1. monoclinic ZrO2, Pd incorporated on the Zr sublattice (Pd_Zr), net spin 1 μB at charge +1 and 0 μB at charge 0: HISS (remark: the same atoms are lower as another defect; the host also self-traps holes; such values missed their lab check) vertical photoionization energy for hole emission from charge state +1 2.33 eV
2. hexagonal La2O3 [P-3m1], Fe on La's site, net spin 4 μB at charge -1 and 3 μB at charge -2: r2SCAN (remark: it has rearranged away from the named sites; such energies were too low in their lab check) vertical optical transition energy for electron ionization at q = -2 2.28 eV
3. zinc-blende ZnS [F-43m], vacancy of Zn, net spin 0 μB at charge 0 and 1 μB at charge -1: HISS (remark: one charge is never the lowest (negative U); such values missed their lab check) vertical photoionization energy for hole emission from charge state 0 3.90 eV
4. w-AlN, Si–vacancy complex (Si_Al–V_N), net spin 1 μB at charge -1 and 0 μB at charge -2, in a metastable form at charge -2: HISS (remark: one charge is never the lowest (negative U); such values missed their lab check) vertical optical transition energy for electron ionization at q = -2 1.41 eV, vertical PL energy, valence band hole captured by the defect at q = -2 5.21 eV
5. 4H-SiC [P63mc], N–O complex (N_C–O_C), on the hexagonal site of C and the quasi-cubic site of C, net spin 1 μB at charge 0 and 0 μB at charge -1, in a metastable form at charge 0: HISS (remark: one charge is never the lowest (negative U); it has rearranged away from the named sites; such values missed their lab check) vertical optical transition energy for electron ionization at q = -1 1.31 eV, vertical PL energy, valence band hole captured by the defect at q = -1 2.37 eV
6. rutile (TiO2), Cr incorporated on the Ti sublattice (Cr_Ti), net spin 0 μB at charge +2 and 1 μB at charge +1: HISS (remark: a lower electronic state was found; depends on the cell's size; the host also self-traps holes; such values missed their lab check) vertical photoionization energy for hole emission from charge state +2 1.66 eV
7. diamond cubic Si [Fd-3m], Au on Si's site next to S on Si's site, net spin 1 μB at charge 0 and 0 μB at charge -1: HSE06 (remark: such energies were too low in their lab check) vertical optical transition energy for electron ionization at q = -1 0.31 eV, vertical PL energy, valence band hole captured by the defect at q = -1 0.83 eV, vertical photoionization energy for hole emission from charge state 0 1.11 eV
8. ordered Hf0.5Zr0.5O2 [Pc], Ag incorporated on the Hf sublattice (Ag_Hf), net spin 2 μB at charge +1 and 1 μB at charge 0, in a metastable form at charge 0: HSE06 (remark: the same atoms are lower as another defect; the host also self-traps holes; such energies were too low in their lab check) vertical photoionization energy for hole emission from charge state +1 1.83 eV
9. bixbyite In2O3 [Ia-3], Mg–vacancy complex (Mg_In–V_In), on the In site with 6 O neighbours at a mean 2.18 Å and the In site with 6 O neighbours at a mean 2.19 Å, net spin 4 μB at charge +2 and 3 μB at charge +1: HISS (remark: the same atoms are lower as another defect; the host also self-traps holes; such values missed their lab check) vertical photoionization energy for hole emission from charge state +2 2.21 eV
10. zinc-blende GaP [F-43m], Sb on Ga's site, net spin 0 μB at charge 0 and 1 μB at charge -1: HSE06 (remark: such energies were too low in their lab check) vertical optical transition energy for electron ionization at q = -1 0.38 eV, vertical PL energy, valence band hole captured by the defect at q = -1 1.87 eV
11. alpha-Al2O3, interstitial Ni (Ni_i), net spin 1 μB at charge -1 and 0 μB at charge -2: HSE06 (remark: one charge is never the lowest (negative U); such energies were too low in their lab check) vertical optical transition energy for electron ionization at q = -2 3.14 eV, vertical PL energy, valence band hole captured by the defect at q = -2 4.98 eV
12. cubic Y2O3 [Ia-3], Ti on Y's site, on the Y site with 6 O neighbours at a mean 2.28 Å, net spin 1 μB at charge +2 and 0 μB at charge +1, in a metastable form at charge +1: HISS (remark: the host also self-traps holes; such values missed their lab check) vertical photoionization energy for hole emission from charge state +2 2.45 eV